{"formula": "adsorbate-free β-Si3N4(0001)", "case": "etch step PF3(g) → F (on 1 Si) + PF2 (on 1 N and 1 Si) (PF3 breaking its P-F bond), computational cell spanning 1.50 nm² in the surface plane", "xc": "RPBE//r2SCAN+rVV10", "remark": "not checked against measurements; the adsorbed state is a chemically bound adduct; the path starts from an adduct; the surface is metastable, as it has a lower form", "adsorption energy ΔE_ads of the unreacted species (more negative = more strongly bound) [eV]": -0.74}
{"formula": "Ge(100)-(2×1), with one F on each dimer atom", "case": "etch step (*Ge)2(*GeF)GeF + F2(g) → (*Ge)(*GeF)GeF2 + *GeF (F2 breaking the Ge-Ge back bond), 1.28 nm² cell", "xc": "HSE06-D3(BJ)//r2SCAN+rVV10", "remark": "not checked against measurements", "adsorption energy ΔE_ads of the unreacted species (more negative = more strongly bound) [eV]": -0.04, "E(product) − E(separated reactants) [eV]": -5.47}
{"formula": "α-cristobalite SiO2(101) at a hydroxyl coverage of 4.9 nm⁻² (one OH per silanol Si)", "case": "reaction O-BH2* + NH3 → O-BH(NH2)* + H2 (co-reactant's ligand exchange; following O-H* + BH3 → O-BH2* + H2; the grafted B is bonded to one O of the surface), calculated in a cell of 1.63 square nanometers", "xc": "rev-vdW-DF2//r2SCAN+rVV10", "remark": "not checked against measurements", "binding energy of the reactant to the surface (negative if bound) [eV]": -1.28, "ΔE_rxn (separated reactants → separated products) [eV]": -1.35, "net energy change for adsorption plus surface reaction, starting from separated reactants and excluding product desorption [eV]": -1.39, "gaseous product desorption energy [eV]": 0.04}